amorphous In-Ga-Zn-O (In:Ga:Zn = 2:1:1), nearest metal to an H on metal at an O vacancy holding one H (charge +1) / LAK ΔSCF on r²SCAN geometries (remark: not checked against measurements; a learned potential made the glass; without the cell's charged background, about 0.2 eV higher per unit of positive charge; some sites include a lasting rearrangement of the glass) / In 3d BE shift vs. the defect-free film's In mean (average of 7 In sites) 0.17 eV / In 3d BE shift vs. the defect-free film's In mean (lowest of 7 In sites) -0.12 eV / highest indium 3d binding-energy shift among the 7 sites occupied by indium, with that element's mean in the defect-free film taken as zero 0.34 eV / Zn 2p BE shift vs. the defect-free film's Zn mean (average of 6 Zn sites) 0.44 eV / Zn 2p BE shift vs. the defect-free film's Zn mean (lowest of 6 Zn sites) 0.20 eV / highest zinc 2p binding-energy shift among the 6 sites occupied by zinc, with that element's mean in the defect-free film taken as zero 0.89 eV
gas-phase reaction TiH3 → TiH2 + H / ωB97M-V//PBE0-D3(BJ) (remark: not checked against measurements) / BDE at 298 K 248.4 kJ/mol / G(products) − G(reactants) at 298 K and 1 bar 216 kJ/mol / G(products) − G(reactants) at 500 K and 1 bar 193 kJ/mol / G(products) − G(reactants) at 700 K and 1 bar 170 kJ/mol
vacant O site in amorphous In–Zn oxide (In:Zn = 1:5), averaged over 8 sites with 1 In and 3 Zn around the O site / HSE06 (remark: a learned potential made the glass; not checked against measurements; the RPA puts such levels lower in energy; some of its traps are shallow in r2SCAN, and may ionise in a larger cell) / +2/0 thermodynamic charge-state transition level below the conduction band minimum, one site for both charges -0.07 eV
Ti (P63/mmc), random distribution of interstitial carbon, N_defects/N_sites = 12.0/100 / PBEsol / ρ_calc 4.68 g/cm^3 / volume change relative to the perfect crystal with the same number of lattice sites (uncertainty at least 0.5 percentage points) 4.7 %
wet-etch step in which aqueous Cl⁻ breaks the Ge-O bond of the GeO2 cluster model Ge(OH)3-OGe(OH)3, 3 extra explicit H2O, [etchant] = 1 M, associative pathway / B3LYP-D4/C-PCM (remark: this method missed its lab check) / G(top) − G(bottom) at 25 °C for the two points that set the ωB97M-V barrier 70.9 kJ/mol
first transition state in the aqueous cleavage of the Si-N bond of Si(OH)2-NH in the ring Si(OH)2NH(SiH2NH) (a cluster model of silicon nitride) by HF2⁻, 3 further explicit waters, etchant at 1 mol/L, associative path; at this point: Si-F forms / ωB97M-V/SMD//B3LYP-D4 / Si-N WBO (bond to leaving group) 0.56 / intrinsic atomic orbital partial charge on the central silicon atom 1.86 e / partial charge on the leaving nitrogen from intrinsic atomic orbital analysis -0.99 e / bond order (Wiberg) of the nascent Si–F bond 0.12
clean C54-TiSi2(001) surface, bis(dimethylamino)dimethylsilane adsorbed, 1.57 nm² periodic slab model / transition-state theory on rev-vdW-DF2//r²SCAN+rVV10 (remark: not checked against measurements; the slab has a lower form) / activation energy of non-dissociative desorption at 250 °C (Arrhenius) 1.11 eV / common logarithm of k_des in s⁻¹ for the molecularly adsorbed species leaving intact at 150 °C 6.2 / common logarithm of k_des in s⁻¹ for the molecularly adsorbed species leaving intact at 250 °C 8.8 / common logarithm of k_des in s⁻¹ for the molecularly adsorbed species leaving intact at 350 °C 10.5 / common logarithm of k_des in s⁻¹ for the molecularly adsorbed species leaving intact at 450 °C 11.7
an isolated pair of neutral He and Re atoms, lowest electronic state found, the interaction energy over the bare nuclei's repulsion / scalar-relativistic r²SCAN (remark: not checked against measurements; lacks spin-orbit coupling, which matters here) / V(r)/[Z₁Z₂e²/(4πε₀r)] at a separation of 1.2 Å 0.00470 / V(r)/[Z₁Z₂e²/(4πε₀r)] at a separation of 1.3 Å 0.00346 / V(r)/[Z₁Z₂e²/(4πε₀r)] at a separation of 1.4 Å 0.00270 / V(r)/[Z₁Z₂e²/(4πε₀r)] at a separation of 1.5 Å 0.00224 / V(r)/[Z₁Z₂e²/(4πε₀r)] at a separation of 1.6 Å 0.00173 / V(r)/[Z₁Z₂e²/(4πε₀r)] at a separation of 1.8 Å 0.00112
oxidative addition Ru(CH2CHCHCH2)(CO)2(g) + SiH2Cl2(g) → Ru(CH2CHCHCH2)(SiH2Cl)Cl(CO)2(g) / ωB97X-D3(BJ) / ΔrS(298 K, 1 bar) -184.7 J/(mol K) / ΣZPE(products) − ΣZPE(reactants) 7.0 kJ/mol
second TS of hydrolytic Si–Sn bond scission by H2O in aqueous Si(OH)3-SnH3 (a molecular model of SiGeSn), 3 further explicit waters, in pure water, associative path; at this point: Si-Sn breaks / B3LYP-D4/C-PCM / silicon–tin separation along the bond to the leaving group 3.131 Å / magnitude of the imaginary frequency ν‡ 110 cm⁻¹
single Cu adatom at an Ru-substituted close-packed step of Cu(100), with every second edge atom replaced by Ru / transition-state theory on r²SCAN+rVV10 with PBEsol's prefactor (remark: this method missed its lab check on barriers; the added element's arrangement is assumed) / hop frequency per pathway on the terrace at 25 °C 140 s⁻¹ / hop frequency per pathway on the terrace at 100 °C 17000 s⁻¹ / hop frequency per pathway on the terrace at 250 °C 4.2e+06 s⁻¹ / hop frequency per pathway on the terrace at 400 °C 9e+07 s⁻¹
an isolated pair of neutral As and Sr atoms, lowest electronic state found, relative to the separate atoms / scalar-relativistic LDA (remark: not checked against measurements) / potential energy of interaction with the atoms 0.3 Å apart 8031.8 eV / potential energy of interaction with the atoms 0.35 Å apart 5418.9 eV / potential energy of interaction with the atoms 0.4 Å apart 3764.6 eV / potential energy of interaction with the atoms 0.45 Å apart 2685.2 eV / potential energy of interaction with the atoms 0.5 Å apart 1983.2 eV / potential energy of interaction with the atoms 0.6 Å apart 1097.4 eV